Calculated properties

r²SCAN+rVV10 run on silicon monotelluride (Cmc21, #36) finished: V/N = 28.7 Å³ per atom
r²SCAN+rVV10 run on Bi2AlO5 (P1, #1) finished: V/N = 12.9 Å³ per atom
r²SCAN+rVV10 run on Hg2Zn3Te5 (P-6m2, #187) finished: V/N = 31.0 Å³ per atom
r²SCAN+U run on CaBiFeO4 (I4mm, #107) finished: V/N = 12.8 Å³ per atom
r2SCAN run on Cu2ZrO4 (P-1, #2) finished: V/N = 12.7 Å³ per atom
r²SCAN+rVV10 run on Ti2CO2 (P-3m1) finished: V/N = 10.8 Å³ per atom
r²SCAN+rVV10 run on Ni4AlPSe4 (P-42c, #112) finished: V/N = 20.3 Å³ per atom
r²SCAN+rVV10 run on Cu3Nb2N3S (P21, #4) finished: V/N = 11.8 Å³ per atom